Calculated properties

Q: What does HSE06 ΔSCF on r2SCAN geometries give for a random atom in amorphous InGaZnO4 with a low mass density of 5.24 g cm⁻³ (defect-free) (remark: not checked against measurements; a learned potential made the glass)?
A: The average O 1s chemical shift from the mean oxygen binding energy in the defect-free film (64 sites) is 0.03 eV, the lowest of 64 site-resolved oxygen 1s binding-energy shifts, with the oxygen mean in the defect-free film taken as zero is -0.81 eV, the O 1s core-level binding energy shift relative to the O average in the defect-free film (maximum over 64 sites) is 0.85 eV, the intersite spread in the chemical shift of the O 1s photoelectron binding energy (1σ, 64 sites) is 0.42 eV, the relative O 1s binding energy (O mean in the defect-free film set to zero), mean across the 6 sites with 2 Ga + 1 Zn coordination is 0.19 eV and the O 1s BE shift vs. the defect-free film's O mean (average of the 3 sites with 3 Ga as bonded neighbors) is 0.60 eV.